Calculations on the reaction [C4H7O]* + HfCl4 → Cl* + [C4H7O]HfCl3* at a full inhibitor layer of butanal (bound by butanal → C4H7O* + ½ H2; 5.9 per nm²) on clean (110) surface of molybdenum (surface cell area 1.54 nm², p = 10 Pa) with transition-state theory on r²SCAN+rVV10 (remark: not checked against measurements; a higher saddle may lie on the way; an unconfirmed saddle; with estimated vibrations) yield a base-10 logarithm of the Arrhenius A factor for reaction from the adsorbed precursor state in s⁻¹ at 250 °C of 12.5 and a log k (base 10, k in s⁻¹) for the surface reaction from the adsorbed state at 250 °C of -4.8.
With harmonic transition-state theory on rev-vdW-DF2, we obtain for the reaction Ru(EtCp)(dmpd)* → Ru(cyclo[C(CHCH3)CHCHCHCH])(dmpd)* + H* on Ru(0001) precovered with 7.5 NH per nm² (1.59 nm² cell, dmpd: 2,4-dimethylpentadienyl) (remark: this method missed its lab check on clean surfaces' barriers; any barrier to entering the layer is left out; may be too fast, as any rise to the separated fragments isn't counted) a log10 γ (reaction probability per gas-phase collision with the surface, no blocking by the layer, 300 °C) of -4.8.
Calculations on the reaction InCl3(THF)2* + 3 H* (on O) → In vacancy holding 3 H + InCl3(THF)2(g) at a top In atom (originally bonded to 5 O) on In2O3 (bixbyite), (111) surface, no adsorbates (1.78 nm² slab cell) with ωB97M-V//r²SCAN+rVV10 (remark: not checked against measurements; a state may be metastable) yield a desorption energy of the etching product of 2.75 eV.
Calculations on the bond scission of adsorbed HCO that gives CO* and H* on rhodium (211) with harmonic transition-state theory on r²SCAN+rVV10//rev-vdW-DF2 (remark: the same calculation in rev-vdW-DF2 missed its lab check on barriers; the slab's lower magnetic state isn't used) yield a log10(kf/s⁻¹) at 200 °C of 13.0, a log10(kf/s⁻¹) at 300 °C of 13.1, a log10(kf/s⁻¹) at 400 °C of 13.1 and a base-10 logarithm of the per-site reverse rate constant in s⁻¹ at 300 °C and unit coverages of 3.1.
Calculations on Cr adatom on freestanding N-doped divacancy graphene with 4 N atoms substituted at the vacancy edge with RPBE on r²SCAN+rVV10 geometries (remark: the same calculation in r2SCAN+rVV10 missed its lab check) yield an adsorption energy at the most stable site, relative to the isolated atom (positive = bound) of 5.91 eV and an energy at the most stable site relative to an adatom on the pristine sheet of -5.95 eV.
With r²SCAN+rVV10, we obtain for the reaction [C4H12NSi]* + Ru(PhEt)(Et-chd) → [C4H12NSi]Ru(PhEt)* + Et-chd (Ru(PhEt)(Et-chd) = (1-ethyl-1,4-cyclohexadiene)(ethylbenzene)ruthenium) at a full inhibitor layer of bis(dimethylamino)dimethylsilane (bound by SiMe2(NMe2)2 + H* → SiC4H12N* + C2H7N; 0.7 per nm²) on methylated amorphous SiO2 (a model of SiOCH), with 2.8 Si-CH3 and 1.4 OH per nm² (1.45 nm² cell) (remark: not checked against measurements; from a constrained structure, not a true saddle; one patch of a glass that a learned potential made; the slab may have a lower form) a TS energy relative to separated reactants of 2.15 eV and an activation energy from the adsorbed state of 2.86 eV.
With DFT-r2SCAN, we obtain for an O atom (bonded to 2 Ga and 2 Zn; 2.84 Å from the defect) at an O vacancy (charge 0; the missing O was bonded to 1 In, 1 Ga and 1 Zn; nearest metals In at 1.7 Å, Ga at 1.7 Å, Zn at 2.4 Å, Ga at 3.0 Å and Zn at 3.7 Å) in low-density a-InGaZnO4 (ρ = 4.75 g/cm³) (remark: not checked against measurements; a learned potential made the glass; with the core hole its sign may differ) an O 1s XPS binding energy shift (initial-state approximation) referenced to the mean of all O sites in the defect-free film of 0.22 eV and an initial-state ΔBE(O 1s) vs. the same atom without the defect of 0.15 eV.
Calculations on a Pt atom occupying a Ga lattice site in hexagonal gallium mononitride (spin state with total moment 3 μB for defect charge 0 and 2 μB for defect charge -1) with DD-r²SCAN + one-dimensional multiphonon theory with HSE06 coupling (remark: the carrier changes its orbital on the way; from an extrapolated curve; such values missed their lab check badly, and real capture can be far faster) yield a direct nonradiative multiphonon electron capture cross section at T = 300 K, initial charge state 0 of 7.7e-16 cm².
Calculations on the gas-phase reaction RhCl(CO)2 → RhCl(CO) + CO with r²SCAN+rVV10//PBE0-D3(BJ) (remark: not checked against measurements; spin-orbit coupling is treated only roughly) yield an enthalpy of reaction at 298 K of 224.0 kJ/mol.
Calculations on isolated Zn atom on substrate-free 1H-MoS2 single layer with a through-thickness S divacancy, one S atom missing from each face at the same lateral site (adatom binding site, substrate supercell of 79 atoms) with HSE06+rVV10 on r²SCAN+rVV10 geometries yield a HOMO level, with the atom-side vacuum level as zero of -5.71 eV and a bottom empty electronic level, measured from the vacuum level on the side where the atom sits of -4.40 eV.
Calculations on elemental tantalum [Im-3m, cubic] ((001)[100] shear loading, all other σij = 0) with DFT-r2SCAN (remark: not checked against measurements) yield an engineering shear strain at peak shear stress of 21.9 %.
With PBE0-D3(BJ)/SMD//B3LYP-D4, we obtain for the aqueous cleavage of the Si-H bond of SiHF2-H by F⁻ (3 further explicit waters, etchant at 1 mol/L, associative path) (remark: this method missed its lab check) a ΔG(separated reactants → reactant complex) at 25 °C of 28.4 kJ/mol, a free energy of the adduct intermediate relative to the isolated reactants at 25 °C of -13.9 kJ/mol, a Gibbs energy of the second transition state relative to the separated reactants (Si-O forms, Si-H breaks and 3 H transfers, 25 °C) of 70.5 kJ/mol and a G(product complex) − G(separated reactants) at 25 °C of -99.0 kJ/mol.
Calculations on Rh(CO)3⁺ formation from gaseous RhBr(CO)3⁺ by neutral loss of Br with ωB97M-V//ωB97X-D3(BJ) (remark: not checked against measurements) yield a 0 K dissociation energy of 1.59 eV.
Calculations on the reaction Si-H + H2S → Si-SH + H2 of one molecule with one Si-H bond in SiN:H (amorphous, H content 20 at.%, model Si44N62H26) (at one 1.48 Å bond picked for a low product, with the attacked Si bonded to 1 H and 3 N, and the leaving H to 1 Si, in the product) with r²SCAN+rVV10 (remark: the glass is a bond-switching model) yield a Bader atomic charge Q of the attacked silicon centre of 2.96 e and a Bader charge on the S atom of the molecule of -0.69 e.
With RPBE//rev-vdW-DF2, we obtain for Ni(CO)4 adsorbed on Al/Ni-terminated NiAl(110) precovered with 2.1 C2H5 per nm² (0.94 nm² cell) (remark: the same calculation in rev-vdW-DF2 missed its lab check on clean surfaces; an adsorbed state may be short-lived; it binds differently on the clean surface) an adsorption energy penalty vs. the clean surface (positive = weaker binding) of -0.53 eV.
Calculations on a Gd atom occupying an Al lattice site in alpha-aluminum(III) oxide [R-3c, rhombohedral] (BTE-RTA at 300 K, neutral defect density of 1e20 cm^-3) with HSE06 (partly with r²SCAN force constants) + T-matrix and Boltzmann transport (remark: the same calculation in r2SCAN missed its lab check; may not be converged in the phonon mesh) yield a phonon frequency at 50% cumulative lattice thermal conductivity of 5.3 THz and a phonon MFP at 50% thermal conductivity accumulation of 28 nm.
With r²SCAN-D4//PBE0-D3(BJ), we obtain for the gas-phase reaction Si(CH3)3(OC(CH3)(CHC(CH3)(O))) → Si(CH3)3(OC(CH3)(CHCO)) + CH3 an enthalpy of reaction at 298 K of 323.6 kJ/mol.
Calculations on vacancy-mediated Ta self-diffusion in tantalum diboride [P6/mmm, hexagonal] (self-diffusion) with DFT-r2SCAN yield a ground-state relaxation volume of -4.4 Å^3 and a saddle-point relaxation volume of 3.5 Å^3.
With r²SCAN on HSE06 geometries, we obtain for the Ru interstitial in m-hafnium(IV) oxide (charge +1, spin 1/2, about Ci symmetry, nucleus: Ru with 4 O at 2.06 to 2.07 Å and 2 Hf at 2.52 Å, part of the defect and with the most spin) (remark: transition-metal guests' couplings missed their lab check; the orbital term is left out, and may be large) a ¹⁰¹Ru isotropic hyperfine constant of -131 MHz and an axial HFC constant b for Ru-101 (A_parallel = a + 2b) of -21.6 MHz.
With r²SCAN+rVV10, we obtain for Sc-doped wurtzite GaN with Sc on 45.8% of cation sites (zero stress, single Ga26Sc22N48 SQS, homogeneous polarization switching via the nonpolar h-BN-like phase) (remark: this method missed its lab check; real films switch at far lower fields) a forward-switching intrinsic Ec, from the steepest gradient of the energy–polarization path of 10.9 MV/cm and an Ec,int from the path's maximum slope, backward direction of 11.2 MV/cm.
Calculations on the dissociation of adsorbed CH3CNHCH3 into adsorbed CH3CNHCH2 and H on the Ni/Si-terminated NiSi(111) surface with rev-vdW-DF2 yield a C–H distance in the transition state, breaking bond of 1.62 Å, a rigid-slab imaginary frequency at the first-order saddle point, given as a positive number of 923 1/cm, a Bader charge on the adsorbate in the transition state (net) of -1.49 e and a ΔZPE‡ (forward) of -0.17 eV.
Calculations on polar orthorhombic (Pca21) ZrO2 with Al on 6.25% of the cation sites and compensating vacancies on 1.56% of the O sites ((111) film at +2% biaxial strain, one quasi-random Zr30Al2O63 cell) with HSE06 on r²SCAN+rVV10 geometries (remark: not checked against measurements; the polar phase is strongly distorted) yield a calculated energy gap (counting any defect levels) of 5.08 eV.
Calculations on a single Zn adatom on one layer of pseudomorphic Zn on Cu(100) with r²SCAN+rVV10 (remark: the added element's arrangement is assumed) yield a d_min(adatom–Zn) at the lowest-energy adsorption site of 2.54 Å, a height h at the preferred adsorption site, above the top atom of the clean surface of 1.78 Å, a q_Bader at the most stable adsorption site of 0.03 e and a magnitude of the adatom's Hirshfeld magnetic moment (spin only) at the lowest-energy site of 0.00 μ_B.
Calculations on a Ga atom (bonded to 6 O; to 5 O without the defect; 3.99 Å from the defect) at interstitial H (charge -1; as H on metal; nearest metals In at 1.8 Å, Ga at 1.9 Å, Zn at 3.3 Å, In at 3.4 Å and In at 3.4 Å) in amorphous In-Ga-Zn-O (In:Ga:Zn = 2:2:1) with DFT-r2SCAN (remark: such values missed their lab check; a learned potential made the glass; usually not the lowest form at this charge; includes a lasting rearrangement of the glass) yield a ⁷¹Ga QCC (C_Q) of 9.9 MHz and an asymmetry parameter η of the electric field gradient tensor of 0.71.